Computed values

Within ωB97M-V//ωB97X-D3(BJ), the gas-phase dissociation TiH(vinyl)3⁺ (rearranged) → TiH(vinyl)2⁺ + C2H3 (remark: not checked against measurements) is found to have an E_diss at 0 K of 3.97 eV.
Within r2SCAN, an O atom (bonded to 2 In and 1 Ga; to 3 In and 1 Ga without the defect; 2.69 Å from the defect) at an O vacancy holding one H (charge -1; as H on metal; the missing O was bonded to 2 In and 1 Ga; nearest metals Ga at 1.6 Å, In at 1.6 Å, In at 2.8 Å, Ga at 3.2 Å and Zn at 3.5 Å) in a-InGaZnO (In:Ga:Zn = 2:1:2) (remark: not checked against measurements; a learned potential made the glass; it may ionize in a larger cell; metals trap two of the electrons, and in HSE06 such forms are almost never as stable as charge +1; without the cell's charged background, about 0.2 eV higher per unit of positive charge; with the core hole its sign may differ) is found to have an initial-state O 1s core-level shift (CLS) from the mean O binding energy in the defect-free film of -0.18 eV and an O 1s binding energy shift without final-state effects, relative to the same atom in the absence of the defect of -0.24 eV.
A surface Ta atom (bonded to 10 Ta, and to Si of the adsorbate; level with the adsorbate-free surface's top heavy atom) beside the adsorbed product of the step SiH2Cl2 → SiH2Cl* + Cl* on bare Ta(110) (coverage 0.81 per nm²) was studied in r2SCAN ΔSCF on r2SCAN+rVV10 geometries (remark: its lab check passed, but had no case like this; the product may have lower forms), where its Ta 4f7/2 core-level binding energy (CLBE, Fermi-level reference, aligned to one measured peak) equals 21.86 eV, its Ta 4f7/2 relative binding energy (substrate line set to zero) equals 0.29 eV, its initial-state part of BE(Ta 4f7/2) − BE(substrate Ta 4f7/2) equals 0.37 eV and its final-state relaxation term in BE(Ta 4f7/2) − BE(substrate Ta 4f7/2) equals -0.08 eV.
the oxidative reaction of H2O2 with the Si–H bond of the silicon model cluster SiH(SiH3)2–H in aqueous medium (stepwise oxidative pathway, 1 M etchant, 4 added explicit waters) was studied in LC-ωPBE-D3(BJ)/SMD//B3LYP-D4 (remark: this method missed its lab check; the change with temperature is unreliable), where its log10 of the Eyring rate constant per bond (s⁻¹) at 80 °C and 1 M etchant equals -12.9.
Within HSE06 on r2SCAN geometries, a Ga atom (bonded to 4 O; to 5 O without the defect; 3.16 Å from the defect) at interstitial H (charge +1; as a hydroxyl; nearest metals Ga at 2.3 Å, Ga at 2.5 Å, Ga at 2.5 Å, Ga at 2.7 Å and Ga at 3.2 Å) in amorphous In-Ga oxide (In:Ga = 1:5) (remark: such values missed their lab check; a learned potential made the glass) is found to have a ⁷¹Ga quadrupolar coupling constant C_Q of -24.7 MHz.
Within r2SCAN, O vacancy with 2 added H atoms near the amorphous ZrO2/amorphous SiO2 interface (at a depth of 1.2 Å in amorphous ZrO2 from interface 1) (remark: one site in one model; a metastable level in HSE06; the same calculation in HSE06 missed its lab check) is found to have a +2/+1 trap level above the valence band edge of amorphous ZrO2 of 3.57 eV and a +1/0 trap level above the valence band edge of amorphous ZrO2 of 1.88 eV.
A Ge atom (bonded to 2 O at 1.77 to 1.78 Å and 2 Ge at 2.44 to 2.46 Å; 0.6 Å into the amorphous GeO2 from the interface) in a stack of GeO2/Ge(001) was studied in r2SCAN ΔSCF on HSE06 geometries (remark: atoms' shifts narrowly missed their lab check; one small model of the interface; includes this model's interface dipole), where its Ge 2p chemical shift from the average binding energy in the bulk-like region of the elemental Ge equals 0.92 eV.
C on B's site next to interstitial H in BN (F-43m) (charge +1, spin 1/2, about C3v symmetry, nucleus: N with 4 B at 1.53 to 1.57 Å, 3.69 Å from the atom with the most spin, mean of 3 alike) was studied in r2SCAN on HSE06 geometries, where its CQ(¹⁴N) equals 0.14 MHz and its site spin magnetisation (Voronoi-cell integration) equals 0.008 electrons.
The reaction BH2* + H* → BH* + H2(g) (elimination from an adsorbed fragment; the group's H leaves with the other site's H) at two neighbouring atoms of a step's edge (Si-BH2 and Si-H) on otherwise H-passivated Si(001)-2×1 surface with non-rebonded SB steps (surface cell area 4.73 nm²) was studied in r2SCAN+rVV10 (remark: not checked against measurements), where its reaction energy to separated products at the most favourable site found equals 1.50 eV.
the reaction Al(EtCp)Cl* → Al(EtCp)* + Cl* on Al/Ru-terminated RuAl(110) was studied in r2SCAN+rVV10//rev-vdW-DF2 (remark: the same calculation in rev-vdW-DF2 missed its lab check; an adsorbate's ring lies on the surface, and has nearly left its metal; the slab's lower magnetic state isn't used), where its barrier height from the adsorbed reactant to the transition state equals 0.50 eV.
A Ga atom (with a share of the trapped electrons; neighbours O at 1.85, 1.89 and 1.96 Å; nearest metal In at 2.63 Å; 1.43 Å from the defect) at an O vacancy (charge 0; the missing O was bonded to 1 In and 2 Ga; nearest metals Ga at 1.4 Å, In at 1.9 Å, Ga at 2.2 Å, In at 3.6 Å and Ga at 3.7 Å) in non-crystalline In-Ga oxide of metal composition In:Ga = 1:1 was studied in r2SCAN (remark: such values missed their lab check; a learned potential made the glass), where its ⁷¹Ga quadrupolar coupling constant C_Q equals 23.8 MHz and its electric-field-gradient (EFG) asymmetry η equals 0.57.
trigonal tantalum heminitride (P-3m1, #164) was studied in PBEsol + non-self-consistent spin-orbit coupling on rescaled r2SCAN geometries (remark: not checked against measurements), where its bulk Sharvin conductance per unit area in the [11-2-3] direction at 300 K equals 0.804 ×10¹⁵ S/m².
Within r2SCAN, an O atom (bonded to 2 In and 1 Ga; to 2 In and 2 Ga without the defect; 2.32 Å from the defect) at an O vacancy (charge +2; the missing O was bonded to 2 In and 2 Ga; nearest metals Ga at 2.2 Å, Ga at 2.3 Å, In at 2.3 Å, In at 2.4 Å and Ga at 3.6 Å) in non-crystalline In-Ga oxide of metal composition In:Ga = 3:1 (remark: such values missed their lab check; a learned potential made the glass) is found to have a C_Q(¹⁷O) of 4.09 MHz and an electric-field-gradient (EFG) asymmetry η of 0.71.
A C atom (bonded to 1 H at 1.09 Å and 3 Si at 1.98 to 2.02 Å; 4.5 Å from the defect's centre; 0.5 Å into the amorphous SiO2 from the interface at the Si face (0001) of 4H-SiC) at an O vacancy with added 2 H (charge 0; 1.3 Å into the amorphous SiO2 from the interface at the Si face (0001) of 4H-SiC) in a stack of nitrogen-containing SiO2 on the ±(0001) surfaces of 4H-SiC was studied in HSE06 ΔSCF (remark: atoms' shifts narrowly missed their lab check; one small model of the interface), where its ΔBE (C 1s, same atom, with defect minus without) equals 0.01 eV.
Within HSE06 ΔSCF on r2SCAN geometries, a pair made of S at the P position and Cd at the In position in indium(III) phosphide (charge 0, atom: S with 3 In at 2.60 Å and 1 Cd at 2.70 Å, part of the defect) (remark: such values missed their lab check, which had only other elements; one k-point can split like atoms by about 0.3 eV) is found to have a S 2p binding energy minus that of sulfur substituting for phosphorus in charge state +1 of -0.43 eV.
Within PBE0-D3(BJ)/SMD//B3LYP-D4 with 12 explicit outer waters, the complexation equilibrium [Ru(C2O4)(H2O)4](aq) + C2O4²⁻(aq) ⇌ [Ru(C2O4)2(H2O)2]²⁻(aq) + 2 H2O (ligand, in any protonation state: oxalate) (remark: the same calculation in ωB97M-V/SMD missed its lab check; the method's mean absolute error on like measurements is 3.3 log units) is found to have a log K for binding at 25 °C of 4.2.
Lu on Hf's site next to S on O's site in monoclinic HfO2 (P21/c) (charge 0, spin 1/2, on the O site with 3 Hf at a mean 2.08 Å, about C1 symmetry, nucleus: Hf with 6 O at 2.07 to 2.19 Å and 1 S at 2.46 Å, 2.46 Å from the atom with the most spin) was studied in r2SCAN on HSE06 geometries (remark: this charge is never the stable one; the isotropic part lacks core polarization), where its ¹⁷⁷Hf Fermi contact hyperfine interaction equals -16.6 MHz and its dipolar ¹⁷⁷Hf hyperfine coupling constant T (A∥ = a_iso + 2T) equals -0.85 MHz.
Within PW6B95-D3(BJ)//ωB97X-D3(BJ) (ωB97X-V for some structures), the vapor-phase oxidative addition (OA) step MoBr4 + CH3CH2I → Mo(C2H5)Br4I (remark: the same calculation in ωB97M-V missed its lab check on activation energies; spin-contaminated; backside and radical paths weren't searched) is found to have an enthalpy of activation at 298 K (singlet pathway, from separated reactants) of 134.5 kJ/mol.
Within PBEsol ΔSCF on r2SCAN geometries, an N atom (bonded to 6 Ti at 2.05 to 2.11 Å; 3.0 Å from the defect's centre; 1.1 Å into the electrode from the electrode's outer plane that the polarization points towards) at F on N's site (1.0 Å into the electrode from the electrode's outer plane that the polarization points towards) in a stack of orthorhombic Hf0.5Zr0.5O2 between TiN(111) electrodes with 5.6 more O per nm² (remark: atoms' shifts narrowly missed their lab check; one small model of the interface; the oxide has a head-to-head domain wall) is found to have a N 1s XPS peak position in binding energy (EF = 0, calibrated to one measured peak) of 398.03 eV, a N 1s CLS vs. the average BE in the defect-free electrode interior of 0.80 eV, a N 1s binding energy shift due to initial-state effects, relative to the line averaged over the electrode interior before the defect is introduced of 0.61 eV and a screening term of ΔBE(N 1s) vs. avg. BE inside the electrode without the defect of 0.19 eV.
A Cl atom (bonded to 2 In of the surface) of reacted SiH2Cl2 (split into ClH2Si (on O) and Cl (on In)) on (111)-oriented bixbyite In2O3 with a bare surface (adsorbed at an areal density of 0.56/nm²) was studied in HSE06 ΔSCF on r2SCAN+rVV10 geometries (remark: not checked against measurements; other products may be lower), where its Cl 2p3/2 core-electron binding energy shift (ΔCEBE) relative to Cl bound to Si in an isolated SiH2Cl2 molecule equals -3.10 eV.
heavily cadmium-doped GaAlAs2 (P-4m2) with 12.5% aluminum-site substitution (1.4×10²¹ cm⁻³) (ordered alloy, periodic dopants in charge state q = 0, undoped lattice parameters from r2SCAN, w/o SOC) was studied in TASK on r2SCAN geometries (remark: the same calculation in HSE06 missed its lab check), where its calculated ΔEg on doping (host-like band edges) equals -0.134 eV.
Within optB88-vdW//rev-vdW-DF2, SiH2OCH3(ads) → SiHOCH3(ads) + H(ads) on HfSi(210) (Si termination, b < c < a setting) (remark: the same calculation in rev-vdW-DF2 missed its lab check) is found to have a barrier height from the adsorbed reactant to the transition state of 0.31 eV.
Within a mean-field microkinetic model on r2SCAN+rVV10//rev-vdW-DF2 (worse than guessing on published processes), the Mo((CH3)3CN)2(N(CH3)2)2-then-SiH2I2 thermal ALD process for Mo5Si3 on Si-terminated Mo5Si3(110) (doses: 10 Pa for 2 s then 100 Pa for 10 s, with 5 s purges) (remark: this model missed its lab check; growth from the precursor alone may be false; the model has no sink for the precursor's carbon, so any that stays limits growth; some by-products' volatility is assumed; saturation is unsure, as dense layers rebuild the surface; no growth of Mo5Si3, with solid Si3N4 favoured; that may be false, as this functional puts deposition too far uphill; not yet steady) is found to have a net growth per cycle (GPC) of Mo at 300 °C of 0.00 atoms/nm² and a net growth per cycle (GPC) of Si at 300 °C of 0.0086 atoms/nm².
Within TASK on r2SCAN+rVV10 geometries, 2H-MoS2 (P63/mmc) substitutionally doped with rhenium to 3.7×10²⁰ cm⁻³ (2% of the molybdenum sites) (bulk layered material, ordered neutral dopants, lattice constants fixed at pristine r2SCAN+rVV10 values, SOC neglected) (remark: not checked against measurements; its carriers are neither clearly free nor bound; the conduction band edge is ill-defined) is found to have an energy change from undoped to doped crystal for the lowest majority-spin sublevel of the conduction band minimum of -0.088 eV, a spectral weight of the lowest sublevel of the split conduction band edge (majority spin) of 13 %, a shift of the second-lowest majority-spin component of the split CBM relative to the undoped CBM of -0.036 eV and a spectral weight of level 2 (second-lowest in energy) of the split conduction band edge, majority spin of 74 %.